{"formula": "C-on-Hf substitutional defect near the amorphous HfO2/amorphous InGaZn4O7 heterointerface", "case": "1.2 Å into the amorphous HfO2 from interface 1, at a site bonded to 5 O", "xc": "HSE06 hybrid DFT", "remark": "one site in one model; shallow levels aren't counted; includes a wider rearrangement of the stack", "stable charge with the Fermi level at the VBM of amorphous InGaZn4O7 [e]": 2, "stable charge with the Fermi level at the CBM of amorphous InGaZn4O7 [e]": 0.00}
{"formula": "V_O + N near the interface of a-Al2O3 on a-InGaZn4O7", "case": "6.4 Å into the amorphous InGaZn4O7 from interface 1", "xc": "HISS", "remark": "one site in one model; shallow levels aren't counted; the passivant doesn't stay bonded at the defect; a nearby site is lower; a lower state of another sort isn't counted; includes a wider rearrangement of the stack; a more oxidized form may be more stable", "stable charge with the Fermi level at the VBM of amorphous InGaZn4O7 [e]": 5}